First-principles data

crystal  symmetry  case  theory  remark  result
gaseous GaCl2(OCH2CF3)  -  name: dichloro(2,2,2-trifluoroethoxo)gallium  G0W0@ωB97X-D3(BJ)//ωB97X-D3(BJ)  not checked against measurements  ionisation energy of occupied level 8, counted from the highest, degenerate levels grouped 15.4 eV; ionisation energy of occupied level 9, counted from the highest, degenerate levels grouped 16.0 eV; ionisation energy of occupied level 10, counted from the highest, degenerate levels grouped 16.1 eV; ionisation energy of occupied level 11, counted from the highest, degenerate levels grouped 16.5 eV; ionisation energy of occupied level 12, counted from the highest, degenerate levels grouped 16.8 eV; ionisation energy of occupied level 13, counted from the highest, degenerate levels grouped 17.3 eV
bixbyite In2O3  Ia-3  Zn on In's site, on the In site with 6 O neighbours at a mean 2.19 Å, net spin 1 μB at charge 0 and 0 μB at charge -1, in a metastable form at charge 0  r2SCAN  the same atoms are lower as another defect; the host also self-traps holes; from an extrapolated curve; such barriers missed their lab check, and real ones can be far lower  classical hole trapping barrier from configuration-coordinate potential energy curves, defect charge -1 before capture 0.01 eV; hole capture barrier from Marcus theory (initial charge state -1) 0.00 eV
rock-salt MgO  -  (Ti_{Mg}–Sc_{Mg}) defect complex, charge +1, spin 1, about C2v symmetry, nucleus: Sc with 6 O at 2.10 to 2.13 Å, part of the defect, 2.88 Å from the atom with the most spin  r2SCAN on HSE06 geometries  not checked against measurements  e²qQ/h of ⁴⁵Sc -2.79 MHz
Mo₃Si  Pm-3n, cubic  Al_{Si} defect  r2SCAN  not checked against measurements  heat of solution of aluminum (references: bulk Al and bulk Si) 0.22 eV
gaseous SnF4  -  name: tin tetrafluoride  binary-encounter-Bethe (BEB) theory on G0W0 levels//ωB97X-D3(BJ)  not checked against measurements  electron-impact ionisation rate coefficient for Maxwellian electrons at kT = 2 eV 1.4e-17 m³/s; electron-impact ionisation rate coefficient for Maxwellian electrons at kT = 3 eV 2.9e-16 m³/s; electron-impact ionisation rate coefficient for Maxwellian electrons at kT = 5 eV 3.6e-15 m³/s; electron-impact ionisation rate coefficient for Maxwellian electrons at kT = 10 eV 3.1e-14 m³/s
fluorite CaF₂  -  (V_{F}–Y_{Ca}) defect complex, most stable geometry for each charge state  HSE06  the supercell may bias an open shell's anisotropy; not checked against measurements  (0/-1) charge transition level above the VBM at -1.5% hydrostatic volume change 9.148 eV; (0/-1) charge transition level above the VBM at +1.5% hydrostatic volume change 9.044 eV; charge transition level ε(0/-1) relative to the VBM at -2% biaxial strain in the (001) plane, most favorable defect orientation 9.123 eV; charge transition level ε(0/-1) relative to the VBM at +2% biaxial strain in the (001) plane, most favorable defect orientation 8.870 eV; (0/-1) charge transition level above the VBM at -1% strain under uniaxial stress along [110], most favorable defect orientation 9.101 eV; (0/-1) charge transition level above the VBM at +1% strain under uniaxial stress along [110], most favorable defect orientation 9.069 eV
reaction Si₃H₈(a) + Cl(a) → SiH₃SiH₂SiH₂(a) + HCl(a) on Ni/Si-terminated (010) NiSi (axis setting b < a < c)  -  -  harmonic transition-state theory on RPBE//rev-vdW-DF2  an adsorbate has partly split  log10 kb (s⁻¹ per site, unit coverages) at 300 °C 5.5
monoclinic HfO₂  P2₁/c, monoclinic  (Sr_{Hf}–S_{O}) defect complex, most stable geometry for each charge state  HSE06  its two charges lie on unlike sites or axes; not checked against measurements  (+2/0) charge transition level above the VBM at -1.5% hydrostatic volume change 2.075 eV; (+2/0) charge transition level above the VBM at +1.5% hydrostatic volume change 2.132 eV; (+2/0) charge transition level above the VBM at -2% biaxial strain in the (001) plane 2.182 eV; (+2/0) charge transition level above the VBM at +2% biaxial strain in the (001) plane 2.109 eV; ε(+2/0) − E_VBM under [100] uniaxial stress at -1% strain 2.101 eV; ε(+2/0) − E_VBM under [100] uniaxial stress at +1% strain 2.100 eV
subsurface interstitial S under the Si-terminated hexagonal MoSi₂(10-11) surface  -  areal sulfur concentration 1.4 nm⁻², lowest-energy configuration with the atom 2.15–4.3 Å below the surface  RPBE on rescaled rev-vdW-DF2 geometries  the same calculation in rev-vdW-DF2 missed its lab check on pure metals; metastable, as a structure with a displaced host atom lies over 1 eV lower  absorption energy E_abs (S from gaseous H₂S minus H₂, negative values exothermic) 6.10 eV; ΔE relative to on-surface S 7.26 eV
the gas-phase abstraction Ir(Me-amd)(CO)2 + Cl → Ir(CH3NC(CH3)NCH2)(CO)2 + HCl  -  Me-amd: N,N'-dimethylacetamidinate  ωB97M-V//ωB97X-D3(BJ)  this method missed its lab check on transition metals' reaction enthalpies  reaction enthalpy ΔHr (298 K) -66.1 kJ/mol; free enthalpy of reaction ΔrG at 100 °C and 1 bar -69.5 kJ/mol; free enthalpy of reaction ΔrG at 200 °C and 1 bar -71.3 kJ/mol; free enthalpy of reaction ΔrG at 300 °C and 1 bar -73.3 kJ/mol; free enthalpy of reaction ΔrG at 400 °C and 1 bar -75.4 kJ/mol
α-cristobalite SiO2(101) with 4.9 single silanols per nm²  -  reaction O-AlMeCl* + OH → O-AlCl(OH)* + Me (ligand's substitution by a radical; following O-H* + AlMe2Cl → O-AlMeCl* + CH4; the grafted Al is bonded to one O and one OH of the surface), 1.63 nm² cell  r2SCAN+rVV10  not checked against measurements; a barrierless path may exist; the saddle may be that of another motion; the surface has already gained unpaired spins  surface reaction barrier from the adsorbed reactant, E_act 0.16 eV
transition state of the gas-phase ligand exchange Pt(CH3)2(cod) + SiH(CH3)3 → PtH(CH3)(cod) + Si(CH3)4  -  singlet path, step 2 of 2; cod: 1,5-cyclooctadiene  ωB97X-D3(BJ)  -  magnitude of the imaginary wavenumber 128 cm⁻¹; Pt···Si separation in the additional bonding contact between the reactants 2.52 Å; Mayer bond index of the additional Pt–Si bond joining the two reactants 0.38; net Hirshfeld charge on the first reactant moiety 0.08 e
Si on Hf's site in a stack of monoclinic HfO2(001) between TiN(111) electrodes  -  2.4 Å from the electrode's outer plane at interface 1, at a site bonded to 6 O, 6.3×10¹³ per cm²  r2SCAN  one site in one model; the defect moves or rebonds away from this site; another form of the defect shifts it differently; only its sign was checked against measurements  change in the barrier to electrons at the gate electrode (positive when the effective work function goes up) 0.22 eV
rock salt ZnO with Li on 4.17% of the cation sites and Y on 4.17% of the cation sites  -  stress-free, one quasi-random Zn44Li2Y2O48 cell  r2SCAN  not checked against measurements  lattice constant a 4.292 Å
bare NiAl(110)  -  ordered monolayer of the alkyne C14H26 (R-C≡CH → RCC* + ½ H2, R = dodecyl), 3.46 molecules per nm², 2 per cell  rev-vdW-DF2  not checked against measurements  monolayer formation energy per molecule from the uncoated substrate and the vapor (negative values favorable) -2.08 eV; SAM formation energy per area vs the unfunctionalized surface and gas-phase precursor (favorable when negative) -7.2 eV/nm²; Φ_bare 4.92 eV
2H-MoTe₂ (P63/mmc) substitutionally doped with technetium to 5.4×10²⁰ cm⁻³ (4.17% of the molybdenum sites)  -  bulk layered host, neutral dopants in periodic supercell geometry, lattice held at undoped r2SCAN+rVV10 values, site sym. mm2, w/o SOC  LAK on r2SCAN+rVV10 geometries  not checked against measurements; another form is close in energy, and other methods may prefer it; one dopant per cell can't show mixed charge states  number of free charge carriers in the host bands per impurity atom 0.00